Calculated properties

vdW-DF-C09 predicts that the potassium tin bromide K$_{2}$SnBr$_{6}$ [P2$_{1}$/c] (-0.5% biaxial strain in the (001) plane) has a calculated smallest direct gap of 1.702 eV.

GGA-PBEsol predicts that the rubidium sodium oxide RbNaO [P4/nmm] has a calculated smallest direct gap of 0.993 eV.

rev-vdW-DF2 predicts that Pb$_{2}$BaC$_{2}$O$_{6}$F$_{2}$ [R$\bar{3}$m] (-0.75% biaxial strain in the (10-10) plane) has a calculated smallest direct gap of 4.138 eV.

HSE06+D3(BJ)-ATM predicts that the cadmium mercury selenide Cd$_{5}$HgSe$_{6}$ [P3m1] has a calculated smallest direct gap of 1.107 eV.

PW91 predicts that K2PdO2 [Immm] has a calculated smallest direct gap of 1.355 eV.

In the lab, HgSe (F-43m) shows a band gap of 0.0 eV (zero-gap material). GGA-PBEsol predicts that cinnabar-type HgSe [P3$_{2}$21] has a calculated smallest direct gap of 0.622 eV.

Experimentally, unstrained AlN (P63mc) has a band gap of 6.3 eV (direct). GW (G0W0 from LDA) gives wurtzite AlN [P6$_{3}$mc] (+1% uniaxial strain along [0001]) a calculated smallest direct gap of 5.850 eV.

In experiments on TiBaO3 (P4mm), the smallest direct gap is 3.05 eV (tetragonal, single crystal, 298 K, from k^2 extrapolation, optical absorption edge). HSE predicts that tetragonal TiBaO$_{3}$ has a calculated smallest direct gap of 3.602 eV.

Experimentally, unstrained CdSe (P63mc) has a band gap of 1.74 eV (300 K). GGA-PBE predicts that wurtzite CdSe (+1.5% uniaxial strain along [0001]) has a calculated smallest direct gap of 0.622 eV.

GFN1-xTB (tight binding) predicts that ordered MoS$_{1.5}$Se$_{0.5}$ [Pmn2$_{1}$] (remark: doubtful: it relaxed to a cell whose proportions differ from the given one's by over 8%) has a calculated smallest direct gap of 0.878 eV.

HSE gives ordered W$_{0.5}$Mo$_{0.5}$Te$_{2}$ [P$\bar{6}$m2] (+4.5% biaxial strain in the (0001) plane, other dimensions held) a calculated smallest direct gap of 1.053 eV.

RPBE predicts that TiWO5 [Pmn21] (on the lattice of HfWO5) has a calculated smallest direct gap of 2.020 eV.